Calculated properties

Formula; System; Functional; Bader charge on Al in the ground state [e]; net Bader charge of the core-ionized aluminum atom, core-hole charge included [e]
bare alpha-Al₂O₃ (0001); "surface Al atom (bonded to 3 O, and to C of the adsorbate; 0.3 Å above the adsorbate-free surface's top heavy atom) beside intact adsorbed benzene, coverage 0.73 per nm²"; r2SCAN on r2SCAN+rVV10 geometries; 2.45; 2.82